{"compound": "Ru(EtCp)2 adsorbed on bare Ta(110)", "system": "molecular adsorbate, areal density 0.81 nm⁻²", "method": "rev-vdW-DF2", "remark": "partly dissociated, with a bond stretched by over 18%; at best metastable, as a reacted form is lower in r2SCAN+rVV10", "shortest bond from adsorbate Ru to surface Ta [angstrom]": 2.86}